ruthenium niobium oxide (Ru2Nb3O10) in P42/mnm was studied in SCAN, where its mean atomic volume equals 11.2 Å³/atom.
Al2Be6Ga8Mg3N16 in P-3m1 was studied in HSE06 hybrid DFT, where its computed energy band gap equals 3.92 eV.
Within r²SCAN+rVV10, ordered Rb0.5K0.5Sn in I41/acd is found to have a magnetic moment of 0.00 μB/atom.
Within r2SCAN meta-GGA, the intermetallic Ta9Nb2Pb (001) surface in P4/nmm is found to have a work function of 4.17 eV.
Within r2SCAN meta-GGA, scandium tin nitride (Sc3Sn2N2) in R-3m is found to have a density of 5.78 g/cm3, an energy relative to the most stable decomposition products of 131 meV atom⁻¹, an E_coh per atom of 5.33 eV per atom and a N(EF) of 0.35 per eV per atom.
calcium tin selenide (Ca2SnSe3) in C2/c was studied in r2SCAN meta-GGA, where its high-frequency dielectric constant ε∞ (r2SCAN) equals 8.09.
the Ac2NTe (103) surface in P4/nmm was studied in r2SCAN meta-GGA, where its work function equals 2.33 eV.
Within r2SCAN meta-GGA, intermetallic VRu2Os3 in P-62m is found to have a bulk modulus K of 357 GPa.
Within r²SCAN+rVV10, against HSE06's band edges, H in an interstitial position in copper aluminum telluride (CuAlTe2) in I-42d is found to have a donor ionisation energy (EC − ED) of 1.76 eV, an energy of the defect's acceptor level (E_VBM = 0) of 0.50 eV, a deepest defect energy level (above the VBM or below the CBM, whichever is closer) of 0.50 eV and a ΔE_form(H_i, q = +1) at the VBM of 1.41 eV.
intermetallic Ti3Ga2Al in P4/mmm was studied in r2SCAN meta-GGA, where its ΔEf equals -0.50 eV per atom.
Within r2SCAN meta-GGA, the Ga2Ir5Li2Mg2Nb5Zn4 (121) surface in Imm2 (remark: may be polar) is found to have a surface energy σ of 1.91 J m⁻².
aluminum oxide (Al7O10) in C2/m was studied in r2SCAN meta-GGA, where its computed energy band gap equals 2.57 eV.
Within r2SCAN meta-GGA, AgF6GeNa in Pnn2 is found to have a hole polaron level depth (ε_pol − E_VBM) of 3.45 eV and an EST (hole) of 1.66 eV.
Within r2SCAN meta-GGA, CsBeSi3P5 in C2/c is found to have a density of 2.96 g/cm3, an energy relative to the most stable decomposition products of 4 meV atom⁻¹ and an E_coh per atom of 3.99 eV per atom.
Cs2Cu2SnSe2S2 in C2/m was studied in r²SCAN+rVV10, where its bulk modulus K equals 33 GPa.
Within r²SCANh, lithium manganese titanium oxide (Li2MnTiO4) in P4122 is found to have a maximum local magnetic moment of 4.12 μ_B, a magnetisation μ0M of 0.00 T and a ferromagnetic stabilization energy relative to the lowest competing magnetic order of -45 meV per magnetic atom.